{"compound": "InFeMgTe₄", "space_group": "#156", "method": "HSE06", "computed smallest direct gap [eV]": 1.15}
{"compound": "U₂Ca₃O₉", "space_group": "#15", "method": "r2SCAN+rVV10", "average volume per atom [Å3/atom]": 15.0}
{"compound": "spinel magnesium scandium sulfide", "method": "r2SCAN+rVV10", "theoretical density [g/cm^3]": 2.68, "formation energy with respect to competing phases [meV/atom]": -6, "cohesive energy (E_coh) [eV/atom]": 5.29}
{"compound": "rock-salt magnesium monosulfide", "space_group": "#225", "method": "HSE06", "magnetic moment per atom [Bohr magnetons per atom]": 0.00}